Calculated properties

## initially bare Nb(110), after adsorbing 3.3 F per nm², 0.92 nm² cell
r2SCAN+rVV10 results
average Bader charge, before surface modification, on surface Nb atoms that receive 1 added F: -0.10 e
mean net atomic charge (Bader) after modification, surface Nb with 1 added F neighbours: 0.15 e
d_bb(Nb–Nb), mean over intact back bonds, before modification, surface Nb bonded to 1 added F: 2.827 Å
average backbond length to Nb after the modification for surface Nb bound to 1 of the added F (intact backbonds only): 2.844 Å